Task: estimate the r2SCAN+rVV10 result for Zr6PtPd [Pm-3] (remark: doubtful: it includes the strain energy of another functional's geometry).
Answer: E_f -0.46 eV per atom

Q: What does r2SCAN meta-GGA give for Fe2CoMn [P4/mmm] ((2+2) SL) (remark: doubtful: it includes the strain energy of another functional's geometry)?
A: The E_f is 0.04 eV per atom.